First-principles data

Q: What does r²SCAN give for the (0001) surface plane of Hf₅Tl₂C₃ (#166)?
A: The surface energy is 1.8 J/m2.